{"formula": "LaNi9Zn2", "sg": "P4/mbm", "xc": "r²SCAN", "resistivity–mean free path product along the worst axis [×10⁻¹⁶ Ω m²]": 18.8, "transport spin polarization Pt [%]": 66}
{"formula": "Ag2Zn5Ga4", "sg": "C2/m", "xc": "r²SCAN", "resistivity–mean free path product along the worst axis [×10⁻¹⁶ Ω m²]": 17.7}
{"formula": "Y4SbSe3", "sg": "I4/mmm", "xc": "r²SCAN+rVV10", "resistivity–mean free path product along the worst axis [×10⁻¹⁶ Ω m²]": 16.5}
{"formula": "Y6Au5Ga", "sg": "Immm", "xc": "r²SCAN", "resistivity–mean free path product along the worst axis [×10⁻¹⁶ Ω m²]": 17.9}
{"formula": "Hf6P2S", "sg": "C2/m", "xc": "r²SCAN", "resistivity–mean free path product along the worst axis [×10⁻¹⁶ Ω m²]": 23.6}
{"formula": "EuCu6P2", "sg": "P4/mmm", "xc": "r²SCAN", "resistivity–mean free path product along the worst axis [×10⁻¹⁶ Ω m²]": 17.0, "transport spin polarization Pt [%]": -17}
{"formula": "Ca2Fe3B5", "sg": "C2", "xc": "r²SCAN", "resistivity–mean free path product along the worst axis [×10⁻¹⁶ Ω m²]": 105}
{"formula": "Ba2Au6InSi", "sg": "R-3m", "xc": "r²SCAN", "resistivity–mean free path product along the worst axis [×10⁻¹⁶ Ω m²]": 30.5}
{"formula": "CaY", "sg": "P-3m1", "xc": "r²SCAN", "resistivity–mean free path product along the worst axis [×10⁻¹⁶ Ω m²]": 46.3, "transport spin polarization Pt [%]": -16}
{"formula": "TiAuGa2", "sg": "Cmcm", "xc": "r²SCAN", "resistivity–mean free path product along the worst axis [×10⁻¹⁶ Ω m²]": 52.1}
{"formula": "LaSn2Bi3", "sg": "Pmc21", "xc": "r²SCAN+rVV10", "resistivity–mean free path product along the worst axis [×10⁻¹⁶ Ω m²]": 129}
{"formula": "Ti2TeS3", "sg": "Pm", "xc": "r²SCAN+rVV10", "resistivity–mean free path product along the worst axis [×10⁻¹⁶ Ω m²]": 301}
{"formula": "YRh2Zn3", "sg": "Cmcm", "xc": "r²SCAN", "resistivity–mean free path product along the worst axis [×10⁻¹⁶ Ω m²]": 26.9}
{"formula": "Ni3Bi4", "sg": "C2/m", "xc": "r²SCAN", "resistivity–mean free path product along the worst axis [×10⁻¹⁶ Ω m²]": 19.3}
{"formula": "YPdGa", "sg": "P-6m2", "xc": "r²SCAN", "resistivity–mean free path product along the worst axis [×10⁻¹⁶ Ω m²]": 11.8}
{"formula": "Ni3AuZn2", "sg": "P4/mmm", "xc": "r²SCAN", "resistivity–mean free path product along the worst axis [×10⁻¹⁶ Ω m²]": 11.6}
{"formula": "Mg8RuZn2", "sg": "C2/m", "xc": "r²SCAN", "resistivity–mean free path product along the worst axis [×10⁻¹⁶ Ω m²]": 20.8}
{"formula": "NbMoCo6", "sg": "P-6m2", "xc": "r²SCAN", "resistivity–mean free path product along the worst axis [×10⁻¹⁶ Ω m²]": 22.3, "transport spin polarization Pt [%]": -55}
{"formula": "Ta5Nb6Rh", "sg": "Cmmm", "xc": "r²SCAN", "resistivity–mean free path product along the worst axis [×10⁻¹⁶ Ω m²]": 10.7}
{"formula": "Sc4CCl5", "sg": "C2/m", "xc": "r²SCAN", "resistivity–mean free path product along the worst axis [×10⁻¹⁶ Ω m²]": 207}
{"formula": "Rh2IrPt", "sg": "Pmmm", "xc": "r²SCAN", "resistivity–mean free path product along the worst axis [×10⁻¹⁶ Ω m²]": 5.47}
{"formula": "CoVTe4", "sg": "P2/m", "xc": "r²SCAN+rVV10", "resistivity–mean free path product along the worst axis [×10⁻¹⁶ Ω m²]": 63.7}
{"formula": "SnIr2Te6", "sg": "C2/m", "xc": "r²SCAN+rVV10", "resistivity–mean free path product along the worst axis [×10⁻¹⁶ Ω m²]": 50.5}
{"formula": "Y2RhSn2", "sg": "C2/m", "xc": "r²SCAN", "resistivity–mean free path product along the worst axis [×10⁻¹⁶ Ω m²]": 36.5}